DFT results

With HSE06-D3//r2SCAN+rVV10, we obtain for Cl2 adsorbed on α-cristobalite SiO2(101) with 4.9 Si-CH3 per nm² (coverage 0.61 per nm², intact) (remark: not checked against measurements; at best metastable, as a reacted form is lower in r2SCAN+rVV10) an adsorption energy (negative if bound) of -0.25 eV. Calculations on AlH2F adsorbed on the Al-terminated (110) surface of γ-TiAl with RPBE//rev-vdW-DF2 (remark: the same calculation in rev-vdW-DF2 missed its lab check; a bond is so stretched that an adsorbate may be little more than its pieces) yield an adsorption energy (negative if bound) of -1.54 eV and a formation energy (against Al(s), HF(g) and H2(g)) of -1.96 eV. Calculations on HCHO on the Ni/Si-terminated (111) surface of NiSi with optB88-vdW//rev-vdW-DF2 (remark: the same calculation in rev-vdW-DF2 missed its lab check) yield an adsorption energy (negative if bound) of -2.26 eV and a formation energy (against CH4(g), H2O(g) and H2(g)) of 0.01 eV. With vdW-DF2, we obtain for SiH2 adsorbed on bare Ru(0001) (coverage 0.99 per nm², intact) (remark: the same calculation in r2SCAN+rVV10 missed its lab check; partly dissociated, with a bond stretched by over 18%; at best metastable, as a reacted form is lower in r2SCAN+rVV10) an adsorption energy (negative if bound) of -3.43 eV. With r2SCAN+rVV10//rev-vdW-DF2, we obtain for Mo((CH3)3CN)2(N(CH3)2)2 adsorbed on Mo(110) precovered with 1.1 (CH3)3CN per nm² (slab area 1.75 × 10⁻¹⁴ cm² per cell) (remark: the same calculation in rev-vdW-DF2 missed its lab check on clean surfaces; an adsorbed state may be short-lived) an adsorption energy (negative if bound) of -4.85 eV and a change in adsorption energy from the clean surface (positive if weaker) of 0.42 eV. Calculations on H2S on 1 ML CH3-capped Si(111) (one CH3 atop each top Si) (0.87 intact molecules per nm²) with CCSD(T)-corrected RPA+rSE//r2SCAN+rVV10 (remark: not checked against measurements) yield an adsorption energy (negative if bound) of -0.12 eV. With HSE06-D3//r2SCAN+rVV10, we obtain for NH3 adsorbed on fluorinated anatase TiO2(001), with 4.7 terminal F per nm² (0.78 intact molecules per nm²) (remark: not checked against measurements; the real surface's reconstruction is left out) an adsorption energy (negative if bound) of -1.16 eV. With HSE06-D3//r2SCAN+rVV10, we obtain for CF on an amorphous Al2O3 film surface with [OH] = 7.2 nm⁻² (0.90 intact molecules per nm²) (remark: not checked against measurements; one small patch, and a learned potential made the glass; the surface is metastable, as it has a lower form; at best metastable, as a reacted form is lower in r2SCAN+rVV10; a bond of the surface opens) an adsorption energy (negative if bound) of -1.70 eV. With r2SCAN+rVV10//rev-vdW-DF2, we obtain for HCl on the Al/Ir-terminated (110) surface of IrAl (remark: the same calculation in rev-vdW-DF2 missed its lab check) an adsorption energy (negative if bound) of -0.28 eV. With RPBE//rev-vdW-DF2, we obtain for cyclo-CH(CH2CH3)CH2CH2CH2CH2 adsorbed on Ir(211) (remark: the same calculation in rev-vdW-DF2 missed its lab check) an adsorption energy (negative if bound) of 0.20 eV and a formation energy (against CH4(g) and H2(g)) of 5.87 eV. With r2SCAN+rVV10, we obtain for atomic F adsorbed on TiN(111), with a full layer of NH in the places of the next N (adsorbate surface density 1.08 × 10¹⁸ m⁻²) (remark: not checked against measurements; an idealized termination; a bond of the surface opens) an adsorption energy (negative if bound) of -4.37 eV and an adsorption energy (against half a free F2 molecule) of -3.51 eV. Calculations on BH2OC(CH3)(CHC(CH3)(O)) adsorbed on Rh(111) with r2SCAN+rVV10//rev-vdW-DF2 (remark: the same calculation in rev-vdW-DF2 missed its lab check; some starts fell apart, so it may be short-lived; the slab's lower magnetic state isn't used) yield an adsorption energy (negative if bound) of -2.45 eV and a formation energy (against BH3(g), H2O(g), CH4(g) and H2(g)) of 1.81 eV. With RPA+rSE@PBEsol//r2SCAN+rVV10, we obtain for EtOH adsorbed on chlorinated monoclinic HfO2(-111), with 2.3 terminal Cl and 6.9 bridging Cl per nm² (0.76 intact molecules per nm²) (remark: not checked against measurements) an adsorption energy (negative if bound) of -0.68 eV. Calculations on PhSH adsorbed on amorphous Si2N2O with 1.7 NH2, 3.4 OH and 3.4 NH per nm² (0.85 intact molecules per nm²) with HSE06-D3//r2SCAN+rVV10 (remark: not checked against measurements; one small patch, and a learned potential made the glass; the surface is metastable, as it has a lower form) yield an adsorption energy (negative if bound) of -0.88 eV. With ωB97M-V//r2SCAN+rVV10, we obtain for acetone adsorbed on a free monolayer of MoS2 (0.72 intact molecules per nm²) (remark: not checked against measurements) an adsorption energy (negative if bound) of -0.41 eV. Calculations on Al(Me-amd)(C2H5)2 on RhAl(110), mixed Al/Rh termination (Me-amd: N,N'-dimethylacetamidinate) with RPBE//rev-vdW-DF2 (remark: the same calculation in rev-vdW-DF2 missed its lab check) yield an adsorption energy (negative if bound) of 0.41 eV and a formation energy (against Al(s), CH4(g), NH3(g) and H2(g)) of 7.97 eV. With RPBE//rev-vdW-DF2, we obtain for Ni(CO)4* on Al/Ni-terminated NiAl(110) precovered with 2.1 C2H5/nm² (slab area 0.94 × 10⁻¹⁴ cm² per cell) (remark: the same calculation in rev-vdW-DF2 missed its lab check on clean surfaces; an adsorbed state may be short-lived) an adsorption energy (negative if bound) of 0.09 eV. With RPBE-D3//r2SCAN+rVV10, we obtain for HfCp(NMe2)3 adsorbed on Si0.5Ge0.5(100)-(2×1), with one H on each dimer atom (0.82 intact molecules per nm²) (remark: not checked against measurements; one random arrangement of the alloy) an adsorption energy (negative if bound) of -0.64 eV. Calculations on AlMe3 adsorbed on Ge(100)-(2×1), with one SH and one H on each dimer, and every SH on the same side of the row (0.78 intact molecules per nm²) with HSE06-D3//r2SCAN+rVV10 (remark: not checked against measurements; counts from the monomer, though the vapour can be largely dimers; at best metastable, as a reacted form is lower in r2SCAN+rVV10) yield an adsorption energy (negative if bound) of -0.87 eV. Calculations on RuI3 adsorbed on Ru/Si-terminated CsCl-type RuSi(110) with rev-vdW-DF2 (remark: this method missed its lab check) yield an adsorption energy (negative if bound) of -5.49 eV and a formation energy (against Ru(s), HI(g) and H2(g)) of -3.80 eV. With optB88-vdW//rev-vdW-DF2, we obtain for MoOBr2 adsorbed on the Si-terminated Mo5Si3(110) surface (remark: the same calculation in rev-vdW-DF2 missed its lab check) an adsorption energy (negative if bound) of -4.21 eV and a formation energy (against Mo(s), HBr(g), H2O(g) and H2(g)) of -3.58 eV. With rev-vdW-DF2, we obtain for tBuNH2 adsorbed on bare RuAl(110) (1.00 intact molecules per nm²) (remark: the same calculation in r2SCAN+rVV10 missed its lab check) an adsorption energy (negative if bound) of -1.33 eV. With RPBE//rev-vdW-DF2, we obtain for CH3CH(CH3)NCCHNC(CH3)CH3 on the Co/Si-terminated (100) surface of CoSi (remark: the same calculation in rev-vdW-DF2 missed its lab check) an adsorption energy (negative if bound) of -1.18 eV and a formation energy (against CH4(g), NH3(g) and H2(g)) of 9.85 eV. With rev-vdW-DF2, we obtain for CH3C(CH2)CH3 adsorbed on the Si-terminated TaSi2(10-12) surface (remark: this method missed its lab check) an adsorption energy (negative if bound) of -0.93 eV and a formation energy (against CH4(g) and H2(g)) of 2.36 eV. Calculations on TiCl4 on p(2×2)-O/Pt(111), 0.25 ML O in fcc hollows (0.94 intact molecules per nm²) with vdW-DF2 (remark: not checked against measurements; a bond of the surface opens) yield an adsorption energy (negative if bound) of -1.07 eV. Calculations on AsH3 on 1L h-BN, free-standing (0.74 intact molecules per nm²) with RPBE-D3//r2SCAN+rVV10 (remark: not checked against measurements) yield an adsorption energy (negative if bound) of -0.21 eV. Calculations on atomic F adsorbed on hydroxylated rutile SnO2(110), with 4.7 terminal OH and 4.7 bridging OH per nm² (adsorbate surface density 0.78 × 10¹⁸ m⁻²) with HSE06-D3//r2SCAN+rVV10 (remark: not checked against measurements; depends on the slab's thickness; at best metastable, as a reacted form is lower in r2SCAN+rVV10) yield an adsorption energy (negative if bound) of -0.95 eV and an adsorption energy (against half a free F2 molecule) of -0.17 eV. Calculations on HCl adsorbed on graphite(0001) (coverage 0.77 per nm², intact) with rev-vdW-DF2//r2SCAN+rVV10 (remark: not checked against measurements) yield an adsorption energy (negative if bound) of -0.16 eV. Calculations on HNMe2 adsorbed on bare GaAs(110) (0.74 intact molecules per nm²) with ωB97M-V//r2SCAN+rVV10 (remark: the same calculation in r2SCAN+rVV10 missed its lab check) yield an adsorption energy (negative if bound) of -1.57 eV. Calculations on SiMe2(NMe2)2 adsorbed on bare θ-TaN(0001), ending in Ta (1.12 intact molecules per nm²) with rev-vdW-DF2 (remark: the same calculation in r2SCAN+rVV10 missed its lab check; the surface is metastable, as it has a lower form; at best metastable, as a reacted form is lower in r2SCAN+rVV10) yield an adsorption energy (negative if bound) of -1.64 eV. Calculations on SiH2Cl2 adsorbed on bare MgO(100) (coverage 0.71 per nm², intact) with r2SCAN+rVV10 (remark: not checked against measurements; a bond of the surface opens) yield an adsorption energy (negative if bound) of -1.45 eV.